Calculated properties

When the ligand transfer F* + BBr3 → Br* + BFBr2, which hands Br to a top Hf atom (originally bonded to 5 F and 1 O) on amorphous HfO2 with 6.7×10¹⁴ F atoms/cm² (1.19 nm² cell) is calculated with HSE06-D3(BJ)//r2SCAN+rVV10 (remark: not checked against measurements; one patch of a glass that a learned potential made; the surface is metastable, as it has a lower form), the energy of the lowest-energy bound state located relative to the separated reactants is -2.05 eV and the reaction energy from the most strongly bound state found to the separated products is 1.55 eV.
We ran DFT-r2SCAN on an O atom (of a hydroxyl; neighbours Ga at 1.89 Å (which has 4 O), Ga at 1.90 Å (4 O); H at 0.991 Å; 0.99 Å from the defect) at interstitial H (charge +1; as a hydroxyl; nearest metals Ga at 2.4 Å, Ga at 2.5 Å, Ga at 2.7 Å, Ga at 3.1 Å and Ga at 3.4 Å) in non-crystalline Ga-Zn oxide of metal composition Ga:Zn = 5:1 (remark: such values missed their lab check; a learned potential made the glass; includes a lasting rearrangement of the glass) and found that its ¹⁷O quadrupole coupling C_Q (eQV_zz/h) is 7.10 MHz and its EFG asymmetry parameter η is 0.47.
We ran RPBE//rev-vdW-DF2 on the reaction Rh(acac)(cod)* + O* → Rh(cod)* + CH3C(O)2CHC(CH3)O* on Rh(211) (acac: acetylacetonate, cod: 1,5-cyclooctadiene) (remark: the path may rise further; a lower path, on which other bonds change too, may exist; the barrier may be far too high, as the path may not begin at the reactant's lowest pose; only an estimate, as no saddle converged) and found that its activation barrier with respect to the separately adsorbed reactants is 1.37 eV.
When W at an interstitial site in NbB2 in P6/mmm is calculated with RPBE on r2SCAN geometries (remark: not checked against measurements; it pushes an atom of B off its site), the solution energy of W relative to bulk W is 10.07 eV.
When B at the coincidence interface of Ru(0001) with N-terminated wurtzite AlN(000-1) (one solute atom per 0.76 nm², matched at 4:3 surface cells, rotated by 30°, AlN strained by 0.5% and 0.5%) is calculated with DFT-PBEsol (remark: the same calculation in r2SCAN missed its lab check; an idealized interface, with no sites tried inside the AlN), the free-surface minus interface segregation energy per solute atom (Rice-Wang, negative = embrittling), with the solute on the Ru fracture surface is -0.42 eV.
We ran r2SCAN+rVV10 on the band of the symmetric Al-O stretch of O bonded to three Al (mixed with the rock of CH3 bonded to Al; one mode per cell) at the reacting site after the step O-SiMe3* + AlMe3 → O-AlMe2* + SiMe4 (earlier: SiMe3(NMe2) binds at O-H and loses NMe2 as HNMe2) on hydroxylated alpha-Al2O3 (0001) carrying 15.3 × 10¹⁴ bridging OH/cm² (1.4 nm² cell) (remark: the product may have lower forms; less sure, as it couples to atoms that were held) and found that its relative contribution of the named vibration to the band is 20 %.
When a surface Ge atom (bonded to 3 Ge, and to C of the adsorbate; 0.5 Å below the adsorbate-free surface's top heavy atom) beside intact adsorbed RuCp2 on bare Ge(100) p(2×2) surface with tilted dimers (coverage 0.78 per nm²) is calculated with PBEsol ΔSCF on r2SCAN+rVV10 geometries (remark: its lab check passed, but had no case like this; partly dissociated, with a bond stretched by over 18%; a 3p hole stands in for the 3d one), the Ge 3d5/2 binding energy (referenced to the vacuum level of the adsorbate-free surface, calibrated to one measured line) is 33.77 eV and the XPS chemical shift of Ge 3d5/2 from the substrate component is -0.06 eV.
We ran HISS on Mo on Ga's site in β-Ga2O3 in C2/m (on the Ga site with 4 O neighbours at a mean 1.84 Å, net spin 0 μB at charge +3 and 1 μB at charge +2, in a metastable form at charge +2) (remark: such values missed their lab check) and found that its emission bandwidth at 0 K for electron capture by a center of charge +3 is 0.55 eV.
We ran HSE06 on r2SCAN geometries on a Ga atom (bonded to 4 O at 1.86 to 1.89 Å) in non-crystalline Ga-Zn oxide of metal composition Ga:Zn = 1:2 (defect-free, quenched sample 3) (remark: such values missed their lab check; a learned potential made the glass) and found that its ⁷¹Ga quadrupole coupling constant (C_Q) is -4.1 MHz.
We ran DFT-HSE06 on the As-As pair (As_Si–As_Si) in Si-I (net spin 1 μB at charge +1 and 0 μB at charge 0) (remark: it has rearranged away from the named sites; the pair isn't bound at some charges; one vibration describes it poorly; from an extrapolated curve; such barriers missed their lab check, and real ones can be far lower) and found that its classical hole trapping barrier from configuration-coordinate potential energy curves, defect charge 0 before capture is 0.00 eV.
When Sn incorporated on the La sublattice in hexagonal La2O3 (charge -2, spin 1/2, about C1 symmetry, nucleus: La with 7 O at 2.32 to 2.81 Å, 4.03 Å from the atom with the most spin, mean of 2 alike) is calculated with DD-PBE0 on HSE06 geometries (remark: this charge is never the stable one; the isotropic part lacks core polarization), the isotropic part of the ¹³⁹La hyperfine tensor is 16.8 MHz and the lanthanum-139 axial hyperfine parameter b (with A∥ = a + 2b) is 2.34 MHz.
When a Si dangling bond with three Si back-bonds in the near-interface region of Si(001) covered by SiO2, model 3 (0.8 Å into the Si from interface 2, total charge 0, reaction: Si• + HF → Si-F + H) is calculated with r2SCAN+rVV10 + transition-state theory with a kT/h prefactor (remark: one path at one site in one model; the released atom ends up bonded, not free; not checked against measurements), the log₁₀ of the forward reaction rate (s⁻¹) including zero-point energy at 125 °C is 1.9 and the log₁₀ of the forward reaction rate (s⁻¹) including zero-point energy at 400 °C is 6.7.